Simulation summary

ordered Na₀.₅Li₀.₅BeP (P3̄m1, No. 164), neutral lithium monovacancy, 54-atom cell / HSE (remark: doubtful: the k-mesh, or the interpolation on it, may be too coarse) / calculated widest band gap in the vicinity of the Fermi level 2.231 eV
SnAgCsCl₆ (P312, No. 149), neutral chlorine monovacancy, 27-atom cell / revM11 (remark: doubtful) / calculated widest band gap in the vicinity of the Fermi level 5.928 eV